HISS predicts that CoIrRuNb in Pmmm has a density of states N(E) averaged over approximately E_F ± 0.2 eV of 0.409 states/eV per atom, an average v_F of 6.566 10⁵ m/s, a G_VRH of 188.3 GPa, a Young's modulus (Voigt–Reuss–Hill average) of 472.1 GPa, a polycrystalline Poisson's ratio ν (Hill average) of 0.254 and a polycrystalline P-wave velocity of 6.434 km s⁻¹.

r2SCAN+SOC gives TiTaSi in I4/mmm (at the lattice parameters of ZrTiSi) a density of states N(E) averaged over approximately E_F ± 0.2 eV of 0.630 states/eV per atom.

TM gives InAuPd₄ in C2/m (under an applied pressure of 12 GPa) a density of states N(E) averaged over approximately E_F ± 0.2 eV of 0.440 states/eV per atom.

HSE06 gives PdTiHf in P4/nmm (at the lattice parameters of HfTiCu) a density of states N(E) averaged over approximately E_F ± 0.2 eV of 0.576 states/eV per atom.